Calculated properties

Calculations on the AlGaN (Al content 75%)/AlGaN (Al content 87.5%) interface (substrate: AlN(10−10)) with HSE06 + SOC yield an electron barrier from Al0.75Ga0.25N into Al0.875Ga0.125N of 0.188 eV, a theoretical bandgap of Al0.75Ga0.25N of 4.989 eV and a theoretical bandgap of Al0.875Ga0.125N of 5.297 eV.

Calculations on AlAs (110) [F-43m] on top of Ga2AsP (100) [P-4m2] [zincblende (110)] with r2SCAN+rVV10 with HSE06 band edges (remark: not checked against measurements) yield a hole barrier from AlAs into Ga2AsP of -0.36 eV and an electron barrier from Ga2AsP into AlAs of -0.14 eV.

With r2SCAN with HSE06 band edges, we obtain for a film of Sn on Si (111) an electron injection barrier of 0.68 eV and a hole injection barrier of 0.44 eV. When Sn on Si is measured, the Schottky barrier for electrons is 0.58 eV (100 to 200 K, n-type, polycrystalline contact, (111) and (100) faces, C-V).

Calculations on a film of NiGe on InGaP2 (110) with r²SCAN yield an interfacial energy of 1.01 J m-2.

With r²SCAN, we obtain for ZrO2 with a Ni3Ta overlayer (remark: a learned potential made the glass) a separated-electrode WF of 4.340 eV and an ideal work of separation with unrelaxed surfaces of 2.509 J m-2.

Calculations on the GaAsSb (Sb content 43.75%)/InGaAs (In content 43.75%) interface (substrate: InP(001)) with HSE06 + SOC yield an electron barrier from GaAs0.5625Sb0.4375 into In0.4375Ga0.5625As of -0.392 eV, a hole barrier from GaAs0.5625Sb0.4375 into In0.4375Ga0.5625As of 0.329 eV, a theoretical bandgap of GaAs0.5625Sb0.4375 of 0.690 eV and a theoretical bandgap of In0.4375Ga0.5625As of 0.627 eV.

With HSE06 with r2SCAN's spin-orbit shift, we obtain for the HfSeS/WSe2 vdW heterojunction a theoretical bandgap of WSe2 of 1.720 eV and a theoretical bandgap of HfSeS of 1.411 eV.

With r2SCAN+rVV10, we obtain for the GaN (11-20) [P63mc]/AlGaAs2 (112) [P-4m2] [zincblende (110)] interface an ideal work of separation (W_sep) of 1.31 J m-2, a smallest cross-interface atomic separation of 1.90 angstrom and an interface dipole barrier of -0.10 eV.

With r2SCAN with HSE06 band edges, we obtain for a film of NiAs on GaAs (100) (remark: this method failed a lab check: a barrier's change between two contacts on one III–V crystal; this method failed a lab check: a barrier's change between two nitrides or other such compounds on Si or Ge) an electron injection barrier of 0.68 eV and a hole injection barrier of 0.55 eV. As measured, NiAs on GaAs has a Schottky barrier for electrons of 0.73 eV (film, (001) face, 1e+17 carriers per cm³, 298 K, effective barrier height, ideality factor 1.1, n-type Si-doped, MBE-grown NiAs, I-V).

Calculations on a film of C49-TiSi2 on GaAs (110) with r2SCAN with HSE06 band edges (remark: this method failed a lab check: a barrier's change between two contacts on one III–V crystal; this method failed a lab check: a barrier's change between two nitrides or other such compounds on Si or Ge) yield an electron injection barrier of 0.37 eV and a hole injection barrier of 0.85 eV.

Calculations on ZrO2 with a TaSi overlayer with r²SCAN (remark: a learned potential made the glass) yield a separated-electrode WF of 4.270 eV and an ideal work of separation with unrelaxed surfaces of 2.040 J m-2.

Calculations on Dy2O3 (110) [Ia-3] on top of GaSb (110) [F-43m] with r2SCAN+rVV10 with HSE06 band edges (remark: 4f levels left out) yield a hole barrier from Dy2O3 into GaSb of -2.63 eV and an electron barrier from GaSb into Dy2O3 of 2.25 eV.

Calculations on AlAs (110) [F-43m] on top of Si (110) [Fd-3m] with r2SCAN+rVV10 with dielectric-dependent hybrid r2SCAN band edges (remark: this method missed its lab check) yield an electron barrier from Si into AlAs of 0.42 eV.

Calculations on the Nb2AlC (0001) [P63/mmc]/Co2MnSi (111) [Fm-3m] interface with r2SCAN+rVV10 yield an ideal work of separation (W_sep) of 4.91 J m-2, a smallest cross-interface atomic separation of 2.28 angstrom and a ΔΦ (Nb2AlC relative to Co2MnSi) of 1.03 eV.

With r2SCAN+rVV10, we obtain for Mo (110)/Li2O (111) an interlayer distance at the interface of 2.57 angstrom.

Calculations on the GeO2 (100) [P42/mnm]/Si (100) [Fd-3m] interface with r2SCAN+rVV10 yield a smallest cross-interface atomic separation of 1.68 angstrom and an interface dipole barrier of 1.07 eV.

With r2SCAN+rVV10 with HSE06 band edges, we obtain for monolayer BiOBr on Ru(10-10) (remark: this method failed a lab check: a barrier's change between two contacts, against spectra) a hole injection barrier of 3.545 eV.

With r²SCAN, we obtain for Pt2Sn3 on Si(001) an interfacial energy of 0.49 J m-2.

Calculations on AlSb (110) [F-43m] on top of CuAlO2 (01-12) [R-3m] with r2SCAN+rVV10 with HSE06 band edges yield a hole barrier from AlSb into CuAlO2 of 2.17 eV and an electron barrier from CuAlO2 into AlSb of 0.23 eV.

Calculations on a film of Mg2Au on SiGe (100) with r²SCAN yield an interfacial energy of 0.67 J m-2.

Calculations on the VN (100) [Fm-3m]/Nb2O5 (100) [C2/c] interface with r2SCAN+rVV10 (remark: this method failed a lab check: work of separation) yield an ideal work of separation (W_sep) of 1.56 J m-2.

With r2SCAN+rVV10 with HSE06 band edges, we obtain for SnO2 (100) [P42/mnm] on top of InSb (110) [F-43m] a hole barrier from SnO2 into InSb of -3.10 eV and an electron barrier from InSb into SnO2 of -0.34 eV.

With r2SCAN+rVV10 with HSE06 band edges, we obtain for ZrS2 (0001) [P-3m1] on top of SnSe2 (0001) [P-3m1] a hole barrier from ZrS2 into SnSe2 of -0.57 eV and an electron barrier from SnSe2 into ZrS2 of -0.17 eV.

Calculations on the La (0001) [P63/mmc]/GaP (111)B [F-43m] interface with r2SCAN+rVV10 (remark: this method failed a lab check: work of separation) yield an ideal work of separation (W_sep) of 2.79 J m-2.